1. (311) C12F10N2 surface (space group C2/c): r²SCAN+rVV10 surface energy per unit area 0.12 J/m^2
2. Ca2RhZn3 (space group R-3m), (01-12) surface: DFT (r2SCAN) surface energy per unit area 0.91 J/m^2
3. (0001) Ag2C2O6Zn surface (space group R-3): DFT (r2SCAN) surface energy per unit area 0.38 J/m^2
4. HfZrO4 (space group P-4m2), (100) surface: DFT (r2SCAN) surface energy per unit area 1.52 J/m^2
5. (211) A15 Nb3Si surface: DFT (PBEsol) surface energy per unit area 2.28 J/m^2
6. (321) A15 GeNb3 surface (space group Pm-3n): DFT (r2SCAN) surface energy per unit area 2.09 J/m^2
7. (-111) Al7MoO48Y24 surface (space group P1): DFT (r2SCAN) surface energy per unit area 1.09 J/m^2
8. (116) RuTa2 surface (space group I4/mmm): DFT (r2SCAN) surface energy per unit area 2.78 J/m^2
9. (331) Fe5Ir surface (space group Cmmm): DFT (r2SCAN) surface energy per unit area 2.68 J/m^2
10. AgCdVO4 (space group Pnma), (101) surface: DFT (r2SCAN) surface energy per unit area 0.69 J/m^2
11. (0001) Hf2N surface (space group P-3m1): r²SCAN+rVV10 surface energy per unit area 2.66 J/m^2
12. (211) CaF6Ni2 surface (space group Pbcn): DFT (r2SCAN) surface energy per unit area 0.73 J/m^2
13. (20-1) Ag8Cd3Ge4Se4Te12Zr surface (space group Cm): r²SCAN+rVV10 surface energy per unit area 0.31 J/m^2
14. (100) NiTi2 surface (space group Fd-3m): DFT (r2SCAN) surface energy per unit area 2.14 J/m^2
15. (01-18) C4Cd3MgO12 surface (space group R-3): r²SCAN+rVV10 surface energy per unit area 0.66 J/m^2
16. V2RuGe (space group Ama2), (122) surface: DFT (r2SCAN) surface energy per unit area 2.36 J/m^2
17. (001) HfO16Ti7 surface (space group P1): DFT (r2SCAN) surface energy per unit area 1.15 J/m^2
18. (0001) Ba8MoO48Pt8Te7 surface (space group P312): DFT (r2SCAN) (remark: may be polar) surface energy per unit area 1.70 J/m^2
19. TiTaSi (space group Fddd), (010) surface: DFT (r2SCAN) surface energy per unit area 2.54 J/m^2
20. (311) AgCu4Zr surface (space group F-43m): DFT (r2SCAN) surface energy per unit area 1.83 J/m^2
21. (121) As16CuSn8Zn7 surface (space group I-4): DFT (r2SCAN) surface energy per unit area 0.77 J/m^2
22. (100) O6PbSnTi2 surface (space group Amm2): DFT (r2SCAN) surface energy per unit area 0.76 J/m^2
23. (100) As2Cs2Pd surface (space group Cmcm): DFT (r2SCAN) surface energy per unit area 0.33 J/m^2
24. (130) Ga5La2Zn3 surface (space group Ibam): DFT (r2SCAN) surface energy per unit area 1.06 J/m^2
25. (11-22) Laves phase Cu3Mg2Si surface: DFT (r2SCAN) surface energy per unit area 1.43 J/m^2
26. (130) Ga9Lu3Pd2 surface (space group Immm): DFT (r2SCAN) surface energy per unit area 1.12 J/m^2
27. (100) GaS6Sm3 surface (space group Pnnm): DFT (r2SCAN) surface energy per unit area 0.76 J/m^2
28. (111) Gd2Mo3O12 surface (space group Pba2): DFT (r2SCAN) surface energy per unit area 0.54 J/m^2
29. (100) HgSb4Sn2Zn surface (space group I-4): r²SCAN+rVV10 surface energy per unit area 0.52 J/m^2
30. ScSbS3 (space group P21/m), (001) surface: DFT (r2SCAN) surface energy per unit area 0.03 J/m^2
31. (12-32) Br6MgRb4 surface (space group R-3c): r²SCAN+rVV10 surface energy per unit area 0.27 J/m^2
32. (201) As2SSe2 surface (space group Pnma): r²SCAN+rVV10 surface energy per unit area 0.26 J/m^2